Calculated properties

Q: What does G₀W₀@r2SCAN (with r2SCAN's spin-orbit coupling added) give for tetragonal Tl$_{5}$Te$_{2}$I (space group I4/mcm, tetragonal)?
A: The calculated smallest direct gap from G0W0 with spin-orbit coupling is 0.78 eV and the calculated E$_{g}$,dir − E$_{g}$ (G0W0+SOC) is 0.00 eV.

Q: What does r2SCAN+rVV10 give for Y3BiS6 (space group C2/m)?
A: The calculated VBM–CBM gap is 2.1 eV.

Q: What does r2SCAN+rVV10 give for trigonal ZrB$_{6}$O$_{9}$Te$_{2}$ (space group P321, trigonal)?
A: The volumetric mass density is 3.64 g/cm3, the decomposition energy (negative if stable) is 82 meV per atom and the E$_{coh}$ is 6.40 eV per atom.

Q: What does a test of r2SCAN's magnetic order (no splitting calculated) give for orthorhombic BaCoOS (space group Cmcm, orthorhombic)?
A: The average altermagnetic spin splitting (HSE06) is 0.000 eV.

Task: estimate the DFT-PBE result for rhombohedral Al$_{6}$C$_{3}$N$_{2}$ (space group R$\bar{3}$m, rhombohedral).
Answer: net magnetization 0.0 μB/atom

Task: estimate the DFT-HSE06 result for layered lithium chromium oxide (space group R$\bar{3}$m, rhombohedral).
Answer: calculated direct band gap 5.01 eV

Q: What does DFT-r2SCAN give for cubic ordered Mg$_{0.5}$Cd$_{0.5}$S (space group F$\bar{4}$3m, cubic)?
A: The volumetric mass density is 3.47 g/cm3, the decomposition energy (negative if stable) is 20 meV per atom and the E$_{coh}$ is 3.40 eV per atom.

Q: What does r2SCAN+rVV10 give for hexagonal NaRaBi (space group P$\bar{6}$2m, hexagonal)?
A: The E$_{form}$ is -0.9 eV per atom.

Q: What does DFT-r2SCAN give for tetragonal Ti$_{2}$NbFe$_{3}$C (space group I4$_{1}$/amd, tetragonal)?
A: The E$_{form}$ is -0.4 eV per atom.

Task: estimate the r2SCAN+U result for monoclinic K$_{12}$Fe$_{24}$O$_{41}$ (space group P2/m, monoclinic) (remark: the magnetic order is undecided).
Answer: largest atomic magnetic moment 4.02 Bohr magnetons, saturation magnetic polarisation J$_{s}$ 0.22 T and FM stabilisation energy against the most favourable competing order -166 meV per magnetic atom

Task: estimate the DFT-r2SCAN result for K2ZnSiTe4 (space group I-42m).
Answer: E$_{form}$ -0.7 eV per atom

Q: What does DFT-r2SCAN give for orthorhombic KScCl$_{3}$ (space group Pnma, orthorhombic)?
A: The calculated VBM–CBM gap is 0.0 eV.

Task: estimate the DFT-r2SCAN result for monoclinic Nd(OH)$_{3}$·H$_{2}$O (space group P2$_{1}$/m, monoclinic).
Answer: volume per atom 9 Å³ per atom

Q: What does DFT-r2SCAN give for UBN (space group Cmcm) (remark: metallic, and in good metals electrons carry most of the heat)?
A: The Debye-averaged speed of sound is 3.79 km s⁻¹, the max. P-wave velocity V$_{P}$ over all directions is 6.13 km s⁻¹, the min. single-crystal sound speed (all directions) is 3.01 km s⁻¹, the polycrystalline specific acoustic impedance ρv_L is 68.5 MRayl and the minimum lattice thermal conductivity at 300 K (Cahill model) is 1.15 W/(m·K).

Task: estimate the r2SCAN+rVV10 result for tetragonal Cs$_{2}$Sr$_{2}$BiAs (space group P4mm, tetragonal).
Answer: volume per atom 45 Å³ per atom

Q: What does r2SCAN+rVV10 give for monoclinic MgP$_{2}$O$_{4}$F$_{4}$ (space group C2/c, monoclinic)?
A: The E$_{form}$ is -2.8 eV per atom.

Q: What does DFT-r2SCAN give for Ca3Y4Te5Cl8 (space group C2/m)?
A: The calculated VBM–CBM gap is 1.4 eV.

Task: estimate the DFT-r2SCAN result for HfTaCo2 (space group Fm-3m) (no spin).
Answer: volumetric mass density 13.57 g/cm3, E$_{coh}$ 5.99 eV per atom and electronic density of states at the Fermi level N(E$_{F}$) 1.33 per eV per atom

Q: What does DFT-r2SCAN give for hexagonal LaRhPb (space group P$\bar{6}$2m, hexagonal)?
A: The volumetric mass density is 10.35 g/cm3, the E$_{coh}$ is 4.83 eV per atom and the electronic density of states at the Fermi level N(E$_{F}$) is 0.95 per eV per atom.

Q: What does DFT-r2SCAN give for tetragonal LuUO$_{4}$ (space group I4$_{1}$/amd, tetragonal)?
A: The volumetric mass density is 10.66 g/cm3, the decomposition energy (negative if stable) is 37 meV per atom and the E$_{coh}$ is 7.26 eV per atom.

Task: estimate the DFT-r2SCAN result for ScFe2B2 (space group I4/mmm) (no spin).
Answer: bulk modulus B$_{0}$ 193 GPa

Q: What does r2SCAN+rVV10 give for monoclinic Y$_{3}$Br$_{4}$ (space group P2$_{1}$/m, monoclinic) (remark: the magnetic order is undecided)?
A: The largest atomic magnetic moment is 0.17 Bohr magnetons, the saturation magnetic polarisation J$_{s}$ is 0.00 T and the FM stabilisation energy against the most favourable competing order is 0.0 meV per magnetic atom.

Task: estimate the DFT-PBE result for hexagonal GdMgTl (space group P6$_{3}$/mmc, hexagonal).
Answer: net magnetization 2.4 μB/atom

Q: What does r2SCAN+rVV10 give for triclinic Rb$_{3}$K$_{5}$Be$_{8}$O$_{12}$ (space group P1, triclinic)?
A: The E$_{form}$ is -2.3 eV per atom.